Calculated properties

cubic ZnSe2(100) deposited on cubic SnTe(100) / r²SCAN+rVV10 with HSE06 band edges / valence band step from SnTe to ZnSe2 -1.29 eV / conduction band step from SnTe to ZnSe2 0.106 eV
antifluorite Na2Te(111) deposited on orthorhombic SrCaSi(100) / r²SCAN+rVV10 with HSE06 band edges / valence band step from SrCaSi to Na2Te -2.07 eV / conduction band step from SrCaSi to Na2Te -0.195 eV
rhombohedral KNdS2(0001) deposited on InSe(0001) (P6_3/mmc) / r²SCAN+rVV10 with HSE06 band edges (remark: 4f levels left out) / valence band step from InSe to KNdS2 1.20 eV / conduction band step from InSe to KNdS2 3.15 eV
tetragonal ZnF2(100) deposited on cubic La2O3(110) / r²SCAN+rVV10 with HSE06 band edges / valence band step from La2O3 to ZnF2 -2.91 eV / conduction band step from La2O3 to ZnF2 -1.67 eV
rhombohedral RbLuO2(0001) deposited on rhombohedral RbYS2(0001), coincidence cell 2 / r²SCAN+rVV10 with HSE06 band edges / valence band step from RbYS2 to RbLuO2 -0.200 eV / conduction band step from RbYS2 to RbLuO2 1.75 eV
Fm-3m LiBr(110) on R-3m KNdTe2(10-14) / r²SCAN+rVV10 with HSE06 band edges (remark: 4f levels left out) / valence band step from KNdTe2 to LiBr -2.74 eV / conduction band step from KNdTe2 to LiBr 1.81 eV
R-3c Al2O3(0001) on P-3m1 SnS2(0001) / r²SCAN+rVV10 with HSE06 band edges / valence band step from SnS2 to Al2O3 -0.164 eV / conduction band step from SnS2 to Al2O3 5.75 eV
Fm-3m Na2Se(111) on P-3m1 Ge2As2Te5(0001) / r²SCAN+rVV10 with HSE06 band edges / valence band step from Ge2As2Te5 to Na2Se -0.293 eV / conduction band step from Ge2As2Te5 to Na2Se 2.20 eV
hexagonal WS2(0001) deposited on cubic BaSe(100) / r²SCAN+rVV10 with HSE06 band edges / valence band step from BaSe to WS2 -0.444 eV / conduction band step from BaSe to WS2 -1.61 eV
Pm-3m SrTiO3(110) on R-3 CaSnO3(10-14) / r²SCAN+rVV10 with HSE06 band edges / valence band step from CaSnO3 to SrTiO3 0.490 eV / conduction band step from CaSnO3 to SrTiO3 -0.978 eV
Pnnm RuP2(010) on Pnma Sr2Sn(001) / r²SCAN+rVV10 with HSE06 band edges / valence band step from Sr2Sn to RuP2 -0.948 eV / conduction band step from Sr2Sn to RuP2 -0.430 eV
cubic ZrO2(110) deposited on cubic CdTe(110) / r²SCAN+rVV10 with HSE06 band edges / valence band step from CdTe to ZrO2 -2.73 eV / conduction band step from CdTe to ZrO2 0.976 eV
orthorhombic Bi2GeO5(100) deposited on monoclinic As2Te3(001) / r²SCAN+rVV10 with HSE06 band edges / valence band step from As2Te3 to Bi2GeO5 -2.33 eV / conduction band step from As2Te3 to Bi2GeO5 0.540 eV
cubic Mg3NF3(100) deposited on monoclinic Ga2O3(100) / r²SCAN+rVV10 with HSE06 band edges / valence band step from Ga2O3 to Mg3NF3 1.53 eV / conduction band step from Ga2O3 to Mg3NF3 2.85 eV
γ-Ca2GeO4(101) deposited on orthorhombic SrZnO2(101) / r²SCAN+rVV10 with HSE06 band edges / valence band step from SrZnO2 to Ca2GeO4 -1.51 eV / conduction band step from SrZnO2 to Ca2GeO4 0.0903 eV
Pnma CaZrO3(100) on Pm-3m PbTiO3(110), fit 2 / r²SCAN+rVV10 with HSE06 band edges / valence band step from PbTiO3 to CaZrO3 -1.18 eV / conduction band step from PbTiO3 to CaZrO3 1.75 eV
SiO2(100) (P4_12_12) deposited on cubic ThO2(110) / r²SCAN+rVV10 with HSE06 band edges / valence band step from ThO2 to SiO2 -0.878 eV / conduction band step from ThO2 to SiO2 0.646 eV
cubic CaS(100) deposited on hexagonal MoS2(0001) / r²SCAN+rVV10 with HSE06 band edges / valence band step from MoS2 to CaS 0.196 eV / conduction band step from MoS2 to CaS 2.15 eV
P-4m2 InGaP2(112) [zincblende (110)] on F-43m BeTe(110) / r²SCAN+rVV10 with HSE06 band edges / valence band step from BeTe to InGaP2 -0.120 eV / conduction band step from BeTe to InGaP2 -0.723 eV
trigonal MgCl2(0001) deposited on trigonal Hf2N2S(0001) / r²SCAN+rVV10 with HSE06 band edges / valence band step from Hf2N2S to MgCl2 -3.87 eV / conduction band step from Hf2N2S to MgCl2 1.38 eV
P-6m2 GaSe(0001) on Pnma YCuS2(001), fit 2 / r²SCAN+rVV10 with HSE06 band edges / valence band step from YCuS2 to GaSe 0.217 eV / conduction band step from YCuS2 to GaSe -0.654 eV
Fm-3m NaCl(100) on Ibam SiS2(010) / r²SCAN+rVV10 with HSE06 band edges / valence band step from SiS2 to NaCl -0.562 eV / conduction band step from SiS2 to NaCl 2.25 eV
cubic GaAs(110) deposited on cubic Si(110) / r²SCAN+rVV10 with HSE06 band edges / valence band step from Si to GaAs 0.165 eV / conduction band step from Si to GaAs 0.355 eV; vs measured: the interface of Si with GaAs: valence band offset 0.05 eV (in size, photoemission), conduction band offset 0.19 eV (GaAs's edge is the higher, (110) face, amorphous Si on GaAs(110), photoemission)
P63mc BeO(11-20) on F-43m CdTe(110) / r²SCAN+rVV10 with HSE06 band edges / valence band step from CdTe to BeO -3.21 eV / conduction band step from CdTe to BeO 5.10 eV